Compound & Space group & System & Method & Remark & Result \\
\hline
bulk Janus 3R-MoSSe & - & +2% equibiaxial strain in (0001) & HSE06@PBE & - & theoretical smallest direct gap 1.889 eV \\
Sc3BBi & Pm-3m & - & DFT-PBEsol & doubtful: differences from other cells or methods may come from unequal k-meshes, smearings or other settings & longitudinal speed of sound in a polycrystal 5.408 km/s; transverse speed of sound in a polycrystal 3.357 km/s; elastic Debye temperature 407.1 K \\
AlB$_{5}$N$_{6}$ & Amm2, No. 38 & 1 GPa & rev-vdW-DF2 & - & theoretical smallest direct gap 3.060 eV \\
CaIn$_{2}$Si$_{2}$ & P4mm, No. 99 & +0.5% [001] uniaxial strain & PET-OMat-S (machine-learned potential) & - & volume 28.6 Å³ per atom \\
MgHgF$_{3}$ & Pm$\bar{3}$m, No. 221 & - & DFT-r2SCAN & - & density of states within about 0.2 eV of the Fermi level 0.448 states/eV per atom \\
Sn$_{2}$GeSiO$_{8}$ & C2, No. 5 & +1.5% equibiaxial strain in (100) & revTPSS & - & theoretical smallest direct gap 2.909 eV \\
ordered Si$_{0.5}$Sn$_{0.5}$ & R3m, No. 160 & -0.5% equibiaxial strain in (0001) & DFT-PBE & - & volume 28.0 Å³ per atom \\
TiPtSi2 & Pmn21 & - & DFT-PBEsol & - & density of states within about 0.2 eV of the Fermi level 0.431 states/eV per atom \\